DFT results

compound, space group, theory, result
AcRb3Sm2Te6, No. 12, r2SCAN+rVV10, hole mass (along a) 0.47 m_e; hole mass (along b) 0.48 m_e; hole mass (normal to the ab plane) 2.5 m_e
BCdLiO3, No. 174, r2SCAN meta-GGA, hole mass (in the ab plane) 2.0 m_e; hole mass (along c) 2.6 m_e
K2O6PuTl3, No. 12, r2SCAN meta-GGA, hole mass (along b) 0.86 m_e; hole mass (at 17° from [101]) 1.2 m_e; hole mass (at 15° from [10−1]) 1.6 m_e
Ca2Cu2ThS5, C2/m, r2SCAN meta-GGA, hole mass (along b) 1.2 m_e; hole mass (at 2° from a) 1.5 m_e; hole mass (at 2° from the normal to the ab plane) 15 m_e